DFT results

When TaN (110)/ML arsenene is calculated with r²SCAN+rVV10 with HSE06 band edges (remark: the sheet didn't stay whole; this method failed a lab check: a barrier's change between two contacts, against spectra), the n-SBH is 1.158 eV and the p-SBH is 0.947 eV.

When a film of SrMoO4 (001) on t-ZrO2 (100) is calculated with r²SCAN+rVV10, the work of interfacial separation is 0.94 J m-2, the shortest interfacial contact distance is 2.34 Å and the potential step due to the interface dipole is -0.05 eV.

We ran r²SCAN on a GaN channel with an a-Y0.9Si0.1O1.33N0.15 dielectric (remark: a learned potential made the glass) and found that its density of the dielectric is 4.709 g/cc and its ε_inf (insulator) is 3.823.

When the 6H-SiC (000-1)/YZn3 interface is calculated with r²SCAN, the interface energy E_int is 1.46 J m-2.

We ran r²SCAN on a-ZrO2 covered by crystalline Ta3MoN4, interfacial oxygen 7 nm⁻² (remark: a learned potential made the glass) and found that its electrode work function (WF) after interface cleavage is 6.819 eV.

When a-HfO2 covered by Sb is calculated with r²SCAN (remark: a learned potential made the glass; this method failed a lab check: effective work function on HfO₂), the effective work function of the metal on the dielectric is 4.480 eV.

We ran r²SCAN+rVV10 on a film of Hf5Si3 (0001) on LaOF (101) (remark: this method failed a lab check: work of separation) and found that its work of interfacial separation is 1.48 J m-2.

When a film of Se (10-10) on LiNbO2 (0001) is calculated with r²SCAN+rVV10, the work of interfacial separation is 0.67 J m-2, the shortest interfacial contact distance is 2.64 Å and the potential step due to the interface dipole is 2.87 eV.

When a film of Gd2BiO2 (001) on cubic ZnS (100) is calculated with r²SCAN+rVV10, the shortest interfacial contact distance is 2.96 Å and the potential step due to the interface dipole is -1.73 eV.

We ran r²SCAN+rVV10 with HSE06 band edges on the Ag (111)/LaOBr (001) (matlockite structure) interface and found that its n-SBH is 1.32 eV.

We ran r²SCAN+rVV10 with HSE06 band edges on a PtAl (100)/rhombohedral Ga2O3 (10-11) stack (remark: this method failed a lab check: a barrier's change between two metals on one substrate) and found that its n-SBH is 0.49 eV and its p-SBH is 4.15 eV.

We ran r²SCAN with HSE06 band edges on the GaAs (100)/Au3Cu interface (remark: this method failed its lab check) and found that its n-SBH is 0.73 eV and its p-SBH is 0.49 eV.

We ran r²SCAN+rVV10 with HSE06 band edges on an Yb (100)/TiO2 (112) (I41/amd) stack (remark: this method failed a lab check: a barrier's change between two metals on one substrate) and found that its n-SBH is 0.17 eV and its p-SBH is 3.42 eV.

We ran r²SCAN+rVV10 on a film of Nb3Pt (100) on CaHI (001) (remark: this method failed a lab check: work of separation) and found that its work of interfacial separation is 0.58 J m-2.

We ran r²SCAN+rVV10 on P-3m1 Ta2C(0001) on P-6m2 GaSe(0001) (remark: this method failed a lab check: work of separation) and found that its work of interfacial separation is 1.79 J m-2.

We ran r²SCAN+rVV10 with HSE06 band edges on an ErAs (100)/As2Te3 (100) stack (remark: this method failed a lab check: a barrier's change between two metals on one substrate; 4f levels left out) and found that its n-SBH is 0.03 eV and its p-SBH is 0.63 eV.